{"compound": "BaVF7", "space_group": "Pa-3", "method": "r2SCAN meta-GGA", "mass per unit volume [g/cm3]": 4.64, "energy above the lowest-energy combination of other phases [meV per atom]": 34, "atomization energy per atom [eV/atom]": 4.79}
{"compound": "Na1 P3 Rh5", "space_group": "Pnma, orthorhombic", "method": "r2SCAN meta-GGA", "calculated bandgap energy [eV]": 0.00}
{"compound": "CuAl3PN5", "space_group": "P-421m", "method": "r2SCAN+rVV10", "total magnetic moment per atom [μB per atom]": 0.00}
{"compound": "LiMg2InTe4", "space_group": "I-42m", "method": "r2SCAN+rVV10", "V/N [Å3/atom]": 33.1}